DFT results

[HLE17] ordered Zr₀.₅Ti₀.₅S₂ in P2/m, -3% biaxial strain in the (100) plane: theoretical band gap = 0.29 eV
[r²SCAN+rVV10] Re₃Se₂Te₄ in P6̄m2: N(E) within ~0.2 eV of E_F = 0.533 states/eV per atom, spin polarization around the Fermi energy = 60.78 %, largest local spin magnetic moment μ_spin = 1.020 μ_B
[mBEEF] CrRu3 in Imm2: N(E) within ~0.2 eV of E_F = 0.940 states/eV per atom, mean Fermi speed = 4.221 10⁵ m/s
[BEEF-vdW] RhCu₆ in R3̄m: volume per atom = 12.7 Å^3/atom
[GGA-PBEsol] FeCoNi3 in R3m, at 16 GPa: N(E) within ~0.2 eV of E_F = 1.029 states/eV per atom, spin polarization around the Fermi energy = -56.61 %, largest local spin magnetic moment μ_spin = 2.197 μ_B
[r²SCAN] D019 Ti₃Sn: volume per atom = 17.9 Å^3/atom
[MACE-MPA-0 (machine-learned potential)] zinc tantalate in P4₂/mnm: lowest zone-center optical phonon frequency (negative if imaginary) = 41.17 1/cm
[r²SCAN] Ge₃SeSTe in C2/c: ⟨d⟩ from the Ge site to its 6 NNs = 2.847 angstrom
[HISS] Sc2PdGa2 in P4/mbm: single-crystal elastic constant C33 = 157.1 GPa, single-crystal elastic constant C44 = 76.92 GPa, isotropic Poisson ratio (VRH) = 0.270
[HSE06] PbLaBiZrO₆ in R3: threshold energy for strong absorption (10 per micrometer) = 4.516 eV, R(589 nm) = 14.02 %, index of refraction at 589 nm = 2.197, extinction coefficient k at 589 nm = 0.000, index of refraction at 193 nm = 2.813, extinction coefficient k at 193 nm = 1.077
[GGA-PBEsol] CrSn₁₂ in Im3̄: net magnetic moment μ = 0.25 μ_B/atom
[SCAN] ZnIn₂SnP₄ in Amm2 (remark: doubtful: it includes the strain energy of another functional's geometry): relative energy E_rel (reference: I4̄2m ordering) = 27.75 meV per atom
[rMS-RPBEl] In₂BiS in R3̄m: N(E) within ~0.2 eV of E_F = 0.527 states/eV per atom
[GGA-PBEsol] YNiMn in Pmma: N(E) within ~0.2 eV of E_F = 1.228 states/eV per atom
[r²SCAN] YHfZr₆Cu₄ in I4mm: N(E) within ~0.4 eV of E_F = 0.661 states/eV per atom
[PET-OMat-S (machine-learned potential)] Mn₂Au₃Al in P4mm (remark: without LO-TO splitting): maximum zone-center phonon frequency (no LO-TO splitting) = 254 1/cm
[rSCAN] W3MoGe2Si6 in Pm, +2% uniaxial strain along [010]: N(E) within ~0.4 eV of E_F = 0.127 states/eV per atom
[PET-OMAD-S (machine-learned potential)] LaAg₆Si₂ in P4/mmm: ΔH_f = -0.26 eV/atom
[MS2] GeSi₈C in R3m: N(E) within ~0.2 eV of E_F = 0.027 states/eV per atom
[GGA-PBEsol] L12 TiCo3 in Pm-3m: N(E) within ~0.2 eV of E_F = 1.356 states/eV per atom, mean Fermi speed = 2.301 10⁵ m/s, spin polarization around the Fermi energy = -39.88 %, largest local spin magnetic moment μ_spin = 0.910 μ_B
[MACE-MPA-0 (machine-learned potential)] Ru4Pd4Ni in I4/mmm, +3% uniaxial strain along [001]: volume per atom = 14.4 Å^3/atom
[PET-MAD-S 1.6 (machine-learned potential)] Ca₂N₂Br in C2/c, -0.5% biaxial strain in the (010) plane: volume per atom = 18.1 Å^3/atom
[r²SCAN] LiLa2TaO6 in P21/c (remark: doubtful): harmonic mean of the directional hole effective masses = 2.396 m0
[GGA-PBEsol] TiMnRuAl in F4̄3m, spins parallel: net magnetic moment μ = 0.47 μ_B/atom